Calculated properties

CdZn$_2$BiSb in #164 was studied in PET-OMAD-S (machine-learned potential), where its volume equals 24 Å³/atom.
Within PET-MAD-S 1.6 (machine-learned potential), calcium thioaluminate (CaAl$_2$S$_4$) in #87 is found to have a formation energy of -1.6 eV/atom.
Within MACE-MPA-0 (machine-learned potential), Nb$_4$W$_3$Mo$_2$ in #164 is found to have a formation energy of -0.1 eV/atom.
ScVNO in P4/mmm was studied in mTASK, where its largest spin moment on one atom equals 2.570 μB.
LiZrPtGa in #216 was studied in DFT-LDA, where its volume equals 15 Å³/atom.
Nb2PtCo3 in R-3m was studied in RPA@r2SCAN, where its formation energy equals -0.2 eV/atom.
PbS in Cmcm (at 2 GPa) was studied in RS-DDH, where its theoretical band gap equals 1.4 eV. Measurements on PbS (phase not stated) at ambient pressure find a band gap of 0.41 eV (bulk crystal).
DySH in P-6m2 was studied in MACE-MPA-0 (machine-learned potential) (remark: without LO-TO splitting), where its highest zone-center phonon equals 1200 cm-1.
MgZnC in P-43m was studied in mBJ, where its onset of strong absorption (10 per μm) equals 2.894 eV, its reflectance at 589 nm equals 26.36 %, its refractive index at 589 nm equals 3.098, its extinction coefficient at 589 nm equals 0.185, its refractive index at 193 nm equals 2.512 and its extinction coefficient at 193 nm equals 2.064.
Within rSCAN, CsKSn$_2$As$_2$ in #156 is found to have an electron effective mass of 0.14 m_e.
Cu$_2$Bi$_2$HfO$_4$SeS in #63 was studied in r2SCAN+rVV10 (remark: doubtful: it includes the strain energy of another functional's geometry), where its formation energy equals -1.6 eV/atom.
Within PBEsol+DMFT, Co$_2$Au$_6$Ni in #69 is found to have a largest lasting moment of a d shell in the paramagnet of 1.814 μB and a largest instantaneous moment of a d shell of 1.938 μB.